Simulation summary

Task: estimate the PBEsol on HSE06 geometries result for a N atom occupying an O lattice site adjacent to a missing In atom in bixbyite indium sesquioxide (Ia-3, #206) (charge +1, spin 1/2, on the In site with 6 O at a mean 2.19 Å, about C1 symmetry, nucleus: In with 6 O at 2.15 to 2.33 Å, 3.49 Å from the atom with the most spin) (remark: this charge is never the stable one).
Answer: NQCC of ¹¹⁵In 186 MHz and site spin magnetisation (Voronoi-cell integration) 0.004 electrons

Task: estimate the DD-PBE0 on HSE06 geometries result for a missing O atom in indium gallium zinc oxide (P2/m, #10) (Ga and Zn ordered in rows, charge +1, spin 1/2, on the O site with 3 In and 1 Zn at a mean 2.12 Å, about Cs symmetry, nucleus: In with 5 O at 2.12 to 2.22 Å, 3.42 Å from the atom with the most spin, mean of 2 alike) (remark: this charge is never the stable one).
Answer: NQCC of ¹¹⁵In 222 MHz and site spin magnetisation (Voronoi-cell integration) 0.129 electrons